First-principles data

Within r2SCAN, ZrTaGaC in P6̄m2, no. 187 is found to have a permittivity at 633 nm (ε1) of 4.2 and a permittivity at 633 nm (ε2) of 18.
BaLuAgSe₃ in Cmcm, no. 63 was studied in HSE06, where its calculated least direct gap equals 2.38 eV and its calculated band gap with spin-orbit coupling equals 1.96 eV.
Within r²SCAN+rVV10, BaGa₂GeSe₆ in C2/c, no. 15 is found to have a distance to the next valence band of 0.19 eV.
La3Sc4Ga4 in Immm was studied in r2SCAN, where its formation energy equals -0.53 eV/atom.
Within r2SCAN, SrMg8Zn4 in I4/mmm is found to have a shear modulus of 31.8 GPa, a Young's modulus of 77.4 GPa, a Poisson ratio of 0.22, a density of 3.35 g/cm³, a hydrostatic bulk modulus of 45.9 GPa and a universal anisotropy index of 0.17.
Within r²SCAN+U+rVV10, Rb₂NiCl₇ in C2/c, no. 15 is found to have a mean Bader basin volume (Rb) of 28.5 Å³, a mean Bader basin volume (Ni) of 10.2 Å³ and a mean Bader basin volume (Cl) of 29.6 Å³.
Ni2GaGe3 in C2221 was studied in r2SCAN, where its shear modulus equals 71.2 GPa, its Young's modulus equals 180 GPa, its Poisson ratio equals 0.26, its density equals 7.73 g/cm³, its hydrostatic bulk modulus equals 127 GPa and its universal anisotropy index equals 0.05.
Within r2SCAN, Y₂Ni₄AuGe₃ in P4̄m2, no. 115 is found to have a plasma frequency of 4.49 eV, a rms Fermi velocity of 4.36 ×10⁵ m/s, a resistivity times mean free path of 11.1 ×10⁻¹⁶ Ω m², a lowest plasma frequency of 3.70 eV, a highest plasma frequency of 4.84 eV and a resistivity times mean free path along best axis of 9.34 ×10⁻¹⁶ Ω m².